With DFT-r2SCAN, we obtain for a (101) slab of La3Cr2N6 [I4/mmm, tetragonal] (top layer CrN, then N) a surface energy σ of 1.01 J/m2.

Calculations on a (11-20) slab of painite (CaAl9ZrO15(BO3)) (top layer half a layer of Ca2Zr2B2, then O) with DFT-r2SCAN yield a surface energy σ of 2.05 J/m2.

Calculations on a (010) slab of orthorhombic Cu2GeSe3 (top layer CuSe, then GeSe) with DFT-r2SCAN yield a surface energy σ of 0.33 J/m2.

Calculations on a (101) slab of TiWCu [P4/nmm, tetragonal] (top layer WCu, then Ti) with DFT-r2SCAN yield a surface energy σ of 2.93 J/m2.